[ωB97X-D3(BJ)] gaseous SiMe3(OH)⁺, doublet, cation of: hydroxytrimethylsilane: maximum C-Si-O angle = 118 degrees